[harmonic transition-state theory on rev-vdW-DF2] loss of one H atom from adsorbed COOH to the Rh(100) surface, leaving CO2* and H* (remark: this method missed its lab check on barriers): log₁₀ of the forward rate constant kf (s⁻¹) at 200 °C = 4.5, log₁₀ of the forward rate constant kf (s⁻¹) at 300 °C = 6.1, log₁₀ of the forward rate constant kf (s⁻¹) at 400 °C = 7.3, log10(k_rev/s⁻¹) at 300 °C, per site at unit coverages = 5.6
[harmonic transition-state theory on RPBE//rev-vdW-DF2] the reaction Zr(CH3)* → Zr* + CH3* on Al-terminated D023-ZrAl3(110) (remark: the saddle has no imaginary mode on a rigid slab): log₁₀ of the forward rate constant kf (s⁻¹) at 200 °C = -0.7, log₁₀ of the forward rate constant kf (s⁻¹) at 300 °C = 1.3, log₁₀ of the forward rate constant kf (s⁻¹) at 400 °C = 2.7, log10(k_rev/s⁻¹) at 300 °C, per site at unit coverages = 6.5